zinc-blende InP in F-43m, Ag on In's site, net spin 1 μB at charge -1 and 0 μB at charge -2; r²SCAN; ΔQ in the one-dimensional configuration coordinate diagram (-1/-2): 2.07 amu^½ Å; maximum atomic displacement between charge states -1 and -2: 0.07 Å
monoclinic HfO2, complex formed by carbon on the oxygen site and lanthanum on the hafnium site, O site in a shell of 3 Hf, mean radius 2.08 Å, charge states +2 and +1 with net moments of 1 μB and 2 μB respectively, the +1 state being metastable; DD-r2SCAN (remark: it has rearranged away from the named sites; one charge is never the lowest (negative U)); ΔQ in the one-dimensional configuration coordinate diagram (+2/+1): 2.88 amu^½ Å; maximum atomic displacement between charge states +2 and +1: 0.19 Å
ordered Hf0.5Zr0.5O2 in Pc, complex formed by a vacant oxygen site and an interstitial hydrogen atom, 2Hf+1Zr-coordinated O site (mean 2.11 Å), net spin polarization 1 μB in the +2 charge state and 0 μB in the +1 charge state, +2 state taken in its metastable configuration; DD-r2SCAN (remark: one charge is never the lowest (negative U); the pair isn't bound at some charges); ΔQ in the one-dimensional configuration coordinate diagram (+2/+1): 3.29 amu^½ Å; maximum atomic displacement between charge states +2 and +1: 0.17 Å
bixbyite In2O3 in Ia-3, complex formed by titanium on the indium site and a vacant indium site, In sites with 6 O ligands, mean bond length 2.18 Å, and 6 O ligands, mean bond length 2.19 Å, net spin moment 1 μB when the charge is +1 and 0 μB when it is 0; r²SCAN (remark: one charge is never the lowest (negative U)); ΔQ in the one-dimensional configuration coordinate diagram (+1/0): 3.39 amu^½ Å; maximum atomic displacement between charge states +1 and 0: 0.13 Å
interstitial O near the interface of amorphous HfO2 on amorphous Al2O3, 1.9 Å into the amorphous Al2O3 from interface 1, bonded to 1 Al + 2 Hf at charge +2, bonded to 2 Al + 1 Hf at charge -2; HSE06 (remark: one site in one model; a metastable level; the defect moves or rebonds away from this site; its depth differs with its charge; this method missed its lab check; includes rebonding); ΔQ = (Σ mi ΔR_i²)^½ between charge states 0 and -1: 15.8 amu^½ Å
corundum (Al2O3), carbon on the oxygen site, μ_tot(q = +6) = 0 μB, μ_tot(q = +5) = 1 μB, q = +5 in a metastable atomic configuration; DD-r2SCAN (remark: it has rearranged away from the named sites; one charge is never the lowest (negative U); the same atoms are lower as another defect; an unsure charge correction); ΔQ in the one-dimensional configuration coordinate diagram (+6/+5): 2.96 amu^½ Å; maximum atomic displacement between charge states +6 and +5: 0.42 Å
ZnSe, arsenic on the selenium site, spin magnetic moments of 1 and 0 μB in charge states 0 and -1, respectively; HSE06; ΔQ in the one-dimensional configuration coordinate diagram (0/-1): 2.89 amu^½ Å; maximum atomic displacement between charge states 0 and -1: 0.18 Å
V_O near the orthorhombic HfO2(100)/amorphous SiO2 interface, depth 3.0 Å in o-HfO2 (from interface 2), 4-fold Hf-coordinated site; HSE06 (remark: one site in one model; this method missed its lab check; includes rebonding); ΔQ = (Σ mi ΔR_i²)^½ between charge states 0 and -2: 11.0 amu^½ Å
β-Ga2O3, cadmium on the gallium site, Ga site surrounded by 6 O atoms averaging 2.00 Å away, m_tot(q = 0) = 1 μB, m_tot(q = -1) = 0 μB; HSE06; ΔQ in the one-dimensional configuration coordinate diagram (0/-1): 1.70 amu^½ Å; maximum atomic displacement between charge states 0 and -1: 0.09 Å
anatase TiO2 in I41/amd, nitrogen on the oxygen site, μ_tot(q = +4) = 1 μB, μ_tot(q = +3) = 2 μB, q = +4 in a metastable atomic configuration; r²SCAN (remark: it has rearranged away from the named sites; one charge is never the lowest (negative U)); ΔQ in the one-dimensional configuration coordinate diagram (+4/+3): 5.11 amu^½ Å; maximum atomic displacement between charge states +4 and +3: 0.88 Å
hexagonal La2O3 in P-3m1, Cu on La's site, net spin 0 μB at charge 0 and 1 μB at charge -1; r²SCAN (remark: it has rearranged away from the named sites); ΔQ in the one-dimensional configuration coordinate diagram (0/-1): 2.36 amu^½ Å; maximum atomic displacement between charge states 0 and -1: 0.28 Å
monoclinic ZrO2, palladium on the zirconium site, μ_tot(q = +2) = 2 μB, μ_tot(q = +1) = 1 μB, q = +1 in a metastable atomic configuration; HSE06 (remark: the same atoms are lower as another defect); ΔQ in the one-dimensional configuration coordinate diagram (+2/+1): 2.62 amu^½ Å; maximum atomic displacement between charge states +2 and +1: 0.17 Å